RPBE on r2SCAN geometries gives Pt-site Y at the (111) ISF in Pt (space group Fm-3m, cubic) (remark: not checked against measurements) an E_seg at the site nearest the fault plane, negative for binding of -0.244 eV.
r2SCAN gives As on O's site at the prismatic stacking fault on (11-20) in ZnO (space group P63mc) (with a shift of 1/2[1-101], charge -1) (remark: not checked against measurements) an E_seg at the site nearest the fault plane, negative for binding of -0.459 eV.
r2SCAN gives Se on Ir's site at the coherent twin boundary on (111) in Ir (space group Fm-3m) (remark: not checked against measurements; a lower structure may be missing) an E_seg at the site nearest the fault plane, negative for binding of -0.180 eV.
PBEsol on r2SCAN geometries gives W_Ti at the (001) stacking fault in TiSi2 (space group Fddd, orthorhombic) (R = 1/4[110], b < a < c setting) (remark: not checked against measurements) an E_seg at the site nearest the fault plane, negative for binding of -0.089 eV.
r2SCAN gives the Ni vacancy at the antiphase boundary on (112) in NiAl (space group Pm-3m, cubic) (rigid-body shift (1/2)[11-1]) (remark: not checked against measurements) an E_seg at the site nearest the fault plane, negative for binding of 0.251 eV and a segregation energy at the lowest-energy site near the fault (negative = bound) of -0.133 eV.
r2SCAN+rVV10 on rescaled rev-vdW-DF2 geometries gives Ni2Si(100) (δ phase, Ni termination) with Ge on one top-plane Ni site (axis convention b < a < c) (remark: the same calculation in rev-vdW-DF2 missed its lab check on pure metals) an E_seg (vs. equivalent site 4.4 Å deep, negative when this site is preferred) of -2.68 eV.
HSE06 on r2SCAN geometries predicts that an interstitial H atom at the (11-20) PSF in AlN (space group P63mc, hexagonal) (R = 1/2[1-101], q = +1) (remark: not checked against measurements) has a segregation energy for the most stable site in the planar fault, with negative values meaning binding of -0.743 eV.
r2SCAN gives Ga on Al's site at the antiphase boundary on (112) in RuAl (space group Pm-3m) (with a shift of 1/2[11-1], after sliding sideways from the ideal structure) (remark: not checked against measurements) an E_seg at the site nearest the fault plane, negative for binding of -0.107 eV.